Computed values

Task: estimate the PBEsol result for Hg2SiSe3S [P1].
Answer: CBM effective mass 0.12 m_e

Q: What does LDA give for Ta3TiRh2 [P4mm]?
A: The mean density of states in a window of roughly ±0.2 eV centred on EF is 0.843 states/eV per atom.

Task: estimate the r2SCAN result for Mg3ZnSeTe3 [R3m].
Answer: formation energy per atom -1.0 eV/atom

Task: estimate the WC result for ScNi2Si2 [I4/mmm].
Answer: mean density of states in a window of roughly ±0.2 eV centred on EF 0.694 states/eV per atom